Compound  Symmetry  Case  Functional  Remark  Result
Ti2PdCu2  P4/nmm  (110) surface, 4.5 Å film  DFT-r2SCAN  -  N(E) within ~0.2 eV of EF 0.758 states/eV per atom
Ta3MoSi2  Fmm2  (110) slab, 6.5 Å thick layer  HSE12s+SOC  -  N(E) within ~0.2 eV of EF 0.434 states/eV per atom
Sr2Ag2Ge  -  film with its surfaces parallel to the (010) planes, film thickness ~12 Å, plane indexed on the ordered lattice  DFT-PBEsol  -  N(E) within ~0.2 eV of EF 0.443 states/eV per atom
YAu2Ga2  P4/nmm  -  HISS  -  N(E) within ~0.2 eV of EF 0.367 states/eV per atom
La2PdGa  P4/mmm  (110) slab, 10.3 Å thick layer  DFT (LDA)  doubtful  N(E) within ~0.2 eV of EF 0.866 states/eV per atom
CaY2Te3  Immm  (010) slab, 12.2 Å thick layer  mBEEF  -  N(E) within ~0.2 eV of EF 0.511 states/eV per atom
Nb2RuTe4  -  film with its surfaces parallel to the (110) planes, film thickness ~11 Å, plane indexed on the ordered lattice  SCAN+rVV10  -  N(E) within ~0.2 eV of EF 0.429 states/eV per atom
ScCl  R-3m  -  rev-vdW-DF2  -  N(E) within ~0.2 eV of EF 1.792 states/eV per atom; mean carrier speed at the Fermi energy 0.931 10⁵ m/s